Simulation summary

Calculations on a pseudomorphic Ir film on monolayer MoS$_2$ with r2SCAN+rVV10 yield a biaxial misfit strain (positive if stretched) (against its own fcc (111)) of 17.0 %.